Computed values

AsCdClSi (space group P3m1) / rev-vdW-DF2 (remark: doubtful) / average DOS within approximately ±0.2 eV of the Fermi level: 0.241 states/eV per atom